Computed values

| compound | case | theory | remark | result |
|---|---|---|---|---|
| amorphous SiO2 with 4.1 OH per nm² | reaction O-H* + Mo(PhEt)2 → O-Mo(PhEt)(PhEt·H)* (Mo(PhEt)2 = bis(ethylbenzene)molybdenum) at a full inhibitor layer of (dimethylamino)trimethylsilane (bound by SiMe3(NMe2) + H* → SiC3H9* + C2H7N; 2.8 per nm²), less one molecule per cell,, 1.45 nm² cell | r2SCAN+rVV10 | not checked against measurements; a spectator ligand has slipped on or left its metal; from a constrained structure, not a true saddle; one patch of a glass that a learned potential made; the slab has a lower form | transition-state energy relative to the separated reactants 1.62 eV; reaction barrier from the adsorbed state 2.49 eV; shift of the transition-state energy by the inhibitor, inhibited less uninhibited surface, each at its best site 1.72 eV |
| a-Si3N4 surface bearing 4.3 NH2 groups and 4.3 NH groups per nm² | reaction [C2H3O2]* + Ru(EtCp)2 → EtCp* + [C2H3O2]Ru(EtCp) (Ru(EtCp)2 = bis(ethylcyclopentadienyl)ruthenium) at a full inhibitor layer of acetic acid (bound by AcOH + NH2* → C2H3O2* + NH3; 4.3 per nm²), less one molecule per cell,, 1.16 nm² of surface per supercell | HSE06-D3(BJ)//r2SCAN+rVV10 | not checked against measurements; from a constrained structure, not a true saddle; its edge-sharing tetrahedra may be unusually reactive; one patch of a glass that a learned potential made; the slab has a lower form | transition-state energy relative to the separated reactants 4.54 eV; reaction barrier from the adsorbed state 5.52 eV |